DFT results

HSE run on PtRb2Br3Cl (Amm2) finished: computed band gap = 2.98 eV
r²SCAN+U run on Co3CeNa2F12 (R-3m) finished: net magnetization = 0.12 T
r²SCAN+rVV10 run on NpY3Rb3Se8 (R-3m) finished: mean Rb Bader volume = 28.8 Å^3, mean Y Bader volume = 15.3 Å^3, mean Np Bader volume = 20.3 Å^3, mean Se Bader volume = 39.0 Å^3
r²SCAN+rVV10 run on BaPtAuBiSb (P21/m) finished: Ba 5d PDOS at EF (states/eV/Ba atom) = 0.24, Pt 5d PDOS at EF (states/eV/Pt atom) = 0.25, Au 5d PDOS at EF (states/eV/Au atom) = 0.093, Bi 6s PDOS at EF (states/eV/Bi atom) = 0.032, Bi 6p PDOS at EF (states/eV/Bi atom) = 0.40, Sb 5s PDOS at EF (states/eV/Sb atom) = 0.027
r²SCAN shifted to the HSE06 gap run on TaCu2KS4 (Ama2) finished: index of refraction along a at a wavelength of 589 nm = 2.38, index of refraction for b-polarized light (589 nm) = 2.39, refractive index n in the crystallographic c direction at λ = 589 nm = 2.51
r²SCAN run on AlZn2RhSc4 (R-3m) finished: elastic shear modulus = 44.9 GPa, Young's modulus E = 116 GPa, transverse contraction ratio = 0.30, calculated density = 5.03 g cm⁻³, bulk modulus (K) = 94.6 GPa, A^U = 1.2
r²SCAN run on Bi3Sc4Ca2O2 (I4/mmm) finished: ħω_p (intraband, unscreened) = 1.94 eV, smallest principal Drude plasma energy ħω_p = 0.56 eV, first (lowest) plasmon energy = 14.27 eV, absorptance averaged over the solar spectrum in the opaque limit = 65 %, fraction of daylight transmitted by a 10-nm-thick film = 53 %, hyperbolic spectral bandwidth Δ(ħω) = 0.00 eV
r²SCAN+rVV10 run on Tc2HgSrO8 (P-3m1) finished: energy offset between the first and second valence bands = 1.88 eV
r²SCAN run on Rh5Ge2As (Pbam) finished: magnitude of e²qQ/h at the As site = 85.5 MHz, max. NQR freq. (As) = 42.7 MHz
r²SCAN+rVV10 run on ZnSr4N (C2/m) finished: E_form = -0.32 eV/atom
r²SCAN+rVV10 run on BiAgRb2 (Cmcm) finished: nearest-neighbour Ag–Bi distance = 2.77 Å, nearest-neighbour Rb–Bi distance = 3.75 Å
r²SCAN run on Sn2GaLa (P4/mmm) finished: D(EF) with spin-orbit interaction = 0.34 per eV per atom
r²SCAN run on Ca5PtAu2 (Pbam) finished: density of states at the Fermi level = 0.50 per eV per atom
r²SCAN+rVV10 run on Na2UO2Cl4 (C2/m) finished: electron occupation of the 6d subshell per uranium atom = 1.8, uranium 6d band centre (filled states only, valence band top at zero) = -2.64 eV, electron occupation of the 5f subshell per uranium atom = 2.7, uranium 5f band centre (filled states only, valence band top at zero) = -1.63 eV, electron occupation of the 2p subshell per oxygen atom = 4.4, oxygen 2p band centre (filled states only, valence band top at zero) = -2.56 eV
r²SCAN+rVV10 run on AlYBaTe4 (P2_1/m) finished: effective mass of holes in the b direction = 0.24 m_e, hole effective mass perpendicular to the ab plane = 1.8 m_e, a-axis hole effective mass = 2.5 m_e
r²SCAN run on AuTiHf2N (P4/mmm) finished: D(EF) with spin-orbit interaction = 0.41 per eV per atom
r²SCAN+rVV10 run on Sn5SbSe4 (I4/m) finished: ρ × λ (worst axis) = 33.3 ×10⁻¹⁶ Ω m²
r²SCAN run on IrPtBa2N2 (Pmmm) finished: bulk elastic modulus = 107 GPa
r²SCAN run on SnGa2Rh5Ca2 (P4/mbm) finished: electron occupation of the 5s subshell per tin atom = 1.3, normalized first moment of the occupied Sn 5s projected density of states about EF = -8.25 eV, electron occupation of the 5p subshell per tin atom = 2.7, normalized first moment of the occupied Sn 5p projected density of states about EF = -3.53 eV
r²SCAN run on Ti5MnSe10 (P-1) finished: cell volume per atom = 21.8 Å^3/atom
r²SCAN+rVV10 run on Cs2Mn3Te4 (Ibam) finished: elastic constant C11 = 37.8 GPa, elastic constant C12 = 13.4 GPa, elastic constant C13 = 14.7 GPa, elastic constant C22 = 39.7 GPa, elastic constant C23 = 16.2 GPa, elastic constant C33 = 32.8 GPa
r²SCAN run on LaMgPdAg (R3m) finished: hyperbolic spectral bandwidth Δ(ħω) = 0.00 eV, mean ε2 over 800–2500 nm (interband only, no Drude term) = 26
r²SCAN run on Ba4InSbO8 (Cmmm) finished: elastic constant C11 = 176 GPa, elastic constant C12 = 71.4 GPa, elastic constant C13 = 58.0 GPa, elastic constant C22 = 193 GPa, elastic constant C23 = 72.3 GPa, elastic constant C33 = 175 GPa
r²SCAN run on SrNiIrAl5 (Imm2) finished: ħω_p (intraband, unscreened) = 4.57 eV, smallest principal Drude plasma energy ħω_p = 3.68 eV, first (lowest) plasmon energy = 15.01 eV, plasmonic figure of merit −ε′/ε″ at 633 nm = 0.37, absorptance averaged over the solar spectrum in the opaque limit = 39 %, fraction of daylight transmitted by a 10-nm-thick film = 34 %